{"compound": "clean m-HfO2(001)", "system": "C atom (bonded to H and 2 C) of intact adsorbed acetylacetone (enol), coverage 0.95 per nm²", "method": "PBEsol ΔSCF on r²SCAN+rVV10 geometries", "remark": "not checked against measurements; the surface is metastable, as it has a lower form; at best metastable, as a reacted form is lower; a bond of the surface opens", "BE(C 1s) − BE(C 1s of C bonded to H and 2 C in Hacac gas) [eV]": -0.71}
{"compound": "InGaZnO4", "space_group": "P2/m", "system": "Al on Zn's site next to interstitial O, Ga and Zn ordered in rows, charge -1, on the O site with 2 Ga at 1.89 to 1.90 Å and 2 Zn at 1.99 to 2.34 Å", "method": "DFT (r2SCAN)", "average partial charge from Bader analysis of 2 oxygen atoms 2.7 Å away from the defect center [e]": -1.42, "q_Bader(O) for one atom 3.1 Å from the defect center [e]": -1.31, "q_Bader(Zn) for one atom 3.2 Å from the defect center [e]": 1.37, "q_Bader(Zn) for one atom 3.3 Å from the defect center [e]": 1.37, "q_Bader(O) for one atom 3.3 Å from the defect center [e]": -1.31, "average partial charge from Bader analysis of 2 oxygen atoms 3.7 Å away from the defect center [e]": -1.31}
{"compound": "SiH2(NHtBu)2 adsorbed on bare W(110)", "system": "coverage 0.67 per nm², intact", "method": "rev-vdW-DF2", "remark": "the same calculation in r2SCAN+rVV10 missed its lab check", "adsorbate binding energy Eb (more negative = stronger binding) [eV]": -3.56}
{"compound": "RuCl(CO)(a) → RuCl(a) + CO(a) on the ruthenium (0001) surface", "method": "harmonic transition-state theory on optB88-vdW//rev-vdW-DF2", "remark": "the same calculation in rev-vdW-DF2 missed its lab check on barriers", "decadic logarithm of the forward rate coefficient in s⁻¹ at 200 °C": 7.7, "decadic logarithm of the forward rate coefficient in s⁻¹ at 300 °C": 8.7, "decadic logarithm of the forward rate coefficient in s⁻¹ at 400 °C": 9.4, "log10 of the reverse rate coefficient in s⁻¹ per surface site at 300 °C, for unit coverages of the reacting species": 8.2}
{"compound": "MeSO3H adsorbed on α-cristobalite SiO2(101) with 2.4 OSiMe3 and 2.4 OH per nm²", "system": "coverage 0.61 per nm², intact", "method": "r²SCAN+rVV10", "remark": "distant slab atoms move, so it may depend on the cell's size; one of several forms of this termination", "energy cost of deforming the surface to its adsorbed geometry [eV]": 0.30, "adsorbate contribution to the deformation energy [eV]": 0.10, "interaction energy (E_int) of the distorted fragments, adsorbate and surface [eV]": -1.21, "non-local van der Waals contribution to the adsorption energy [eV]": -0.39}
{"compound": "HBr adsorbed on the Mo(110) surface precovered with 6.2 × 10^14 Br atoms/cm²", "system": "1.12 nm² cell", "method": "rev-vdW-DF2", "net adsorbate charge (Bader partitioning of the electron density) [e]": -0.03, "adsorption-induced work function change [eV]": -0.10, "largest harmonic frequency of the adsorbed species [cm⁻¹]": 1886}
{"compound": "Si(100)-(2×1), with one Cl on each dimer atom", "system": "etch step (*Ge)2SiCl2 → the surface without it + SiCl2(g) (SiCl2 leaving; once the site has reacted with 1 Cl2; Ge in place of two of the site's Si neighbours), 1.18 nm² cell", "method": "transition-state theory on r²SCAN+rVV10", "remark": "this method missed its lab check on barriers; a lower path may exist; includes the strain of a crowded layer", "log10[k(25 °C)/s⁻¹] for crossing the barrier": -4.7, "log10[k(250 °C)/s⁻¹] for crossing the barrier": 3.4, "log10[k(600 °C)/s⁻¹] for crossing the barrier": 7.8}
{"compound": "clean Si(001)-2×1, with its top layer of Sb", "system": "reaction As (adatom) + Sb (top layer) → As (top layer) + Sb (adatom) (incorporation of an adatom), 2.36 nm² cell", "method": "RPBE//r²SCAN+rVV10", "remark": "not checked against measurements", "incorporation energy E_inc, negative for favourable incorporation [eV]": -0.49}